Calculated properties

1. germanium dangling bond back-bonded to three germanium atoms near the interface of HfO<sub>2</sub> with Ge(001), 0.7 Å into the Ge from interface 2, the lower (001) face of Ge against HfO2, total charge 0, reaction: Ge-H + H′2 → Ge-H′ + HH′: HSE06 (remark: one path at one site in one model; an end point may not be fully relaxed; more than one step, with one saddle converged; not checked against measurements) reverse barrier 1.25 eV
2. (111) surface of silicon with one Cl atop every top-layer Si atom, etch step (*Si)2SiCl2 + H(g) → (*Si)SiHCl2 + *Si• (H• breaking the Si-Si back bond; once the site has reacted with 1 Cl2), surface area of 1.15 nm² per cell: HSE06-D3(BJ)//r²SCAN+rVV10 (remark: this method missed its lab check on barriers; an adsorbed atom starts beneath the surface; includes the strain of a crowded layer; its electronic state is in doubt; semilocal DFT tends to lower or remove radicals' barriers; the path was followed in a higher electronic state) reverse barrier 2.35 eV
3. F-covered SiO<sub>2</sub>(0001) (α-quartz, 9.7 F/nm²), etch step (*O)SiF3 + CH3F(g) → *OCH3 + SiF4(g) (CH3F breaking the last Si-O back bond; once the site has reacted with 1 HF), simulation cell of 1.44 nm²: HSE06-D3(BJ)//r²SCAN+rVV10 with a ωB97M-V cluster correction (remark: r2SCAN+rVV10 missed its lab check on barriers; a barrierless path may exist; a higher saddle may lie on the way; other bonds change too; the saddle covers only a later part of the step; the saddle covers only part of the step) ΔE‡_rev (adsorbed products → TS) 3.35 eV
4. bare GaN(10-10), reaction MoO2Cl2 → MoO2Cl* + Cl* (dissociative adsorption), 0.99 nm² cell: r²SCAN+rVV10 (remark: this method missed its lab check on barriers; a higher saddle may lie on the way; the saddle covers only a later part of the step; the saddle covers only part of the step; the saddle may be that of another motion) reverse barrier 0.44 eV